{"compound": "orthorhombic IrRh2Sr2", "space_group": "Immm", "method": "r2SCAN meta-GGA", "nearest neighbours (Rh–Rh) [Å]": 2.52, "nearest neighbours (Rh–Ir) [Å]": 2.62, "nearest neighbours (Sr–Rh) [Å]": 3.19}
{"compound": "HfPdGa5", "space_group": "P4/mmm", "method": "r2SCAN meta-GGA", "nearest neighbours (Pd–Ga) [Å]": 2.55, "nearest neighbours (Ga–Ga) [Å]": 2.79, "nearest neighbours (Hf–Ga) [Å]": 2.85}
{"compound": "tetragonal Ba2SbAs2", "space_group": "P4/mbm", "method": "r2SCAN+rVV10", "nearest neighbours (As–As) [Å]": 2.50, "nearest neighbours (Sb–As) [Å]": 3.24, "nearest neighbours (Ba–As) [Å]": 3.34}
{"compound": "tetragonal Ag2F3", "space_group": "P4mm", "method": "r2SCAN meta-GGA", "nearest neighbours (Ag–F) [Å]": 2.09}
{"compound": "rhombohedral CoCuS2", "space_group": "R-3m", "method": "r2SCAN meta-GGA", "nearest neighbours (Cu–S) [Å]": 2.14, "nearest neighbours (Co–S) [Å]": 2.25}
{"compound": "U2TiS5", "space_group": "Pnma", "method": "r2SCAN meta-GGA", "nearest neighbours (Ti–S) [Å]": 2.42, "nearest neighbours (U–S) [Å]": 2.79}
{"compound": "orthorhombic AgLaRaTe3", "space_group": "Cmcm", "method": "r2SCAN+rVV10", "nearest neighbours (Ag–Te) [Å]": 2.82, "nearest neighbours (La–Te) [Å]": 3.18, "nearest neighbours (Ra–Te) [Å]": 3.55}
{"compound": "trigonal MoCrYO6", "space_group": "P-31c", "method": "r2SCAN+U", "nearest neighbours (Mo–O) [Å]": 1.92, "nearest neighbours (Cr–O) [Å]": 1.98, "nearest neighbours (Y–O) [Å]": 2.29}
{"compound": "cubic SnPdMgLi", "space_group": "F-43m", "method": "r2SCAN meta-GGA", "nearest neighbours (Li–Mg) [Å]": 2.80, "nearest neighbours (Mg–Pd) [Å]": 2.80, "nearest neighbours (Pd–Sn) [Å]": 2.80}
{"compound": "tetragonal HfSc2As2", "space_group": "P4/mbm", "method": "r2SCAN meta-GGA", "nearest neighbours (Sc–As) [Å]": 2.72, "nearest neighbours (Hf–As) [Å]": 2.74}
{"compound": "tetragonal Cd11Sr", "space_group": "I4_1/amd", "method": "r2SCAN meta-GGA", "nearest neighbours (Cd–Cd) [Å]": 2.90, "nearest neighbours (Sr–Cd) [Å]": 3.66}
{"compound": "monoclinic Fe2CdAsO4", "space_group": "C2/c", "method": "r2SCAN+U", "nearest neighbours (Fe–O) [Å]": 1.98, "nearest neighbours (As–O) [Å]": 2.15, "nearest neighbours (Cd–O) [Å]": 2.26}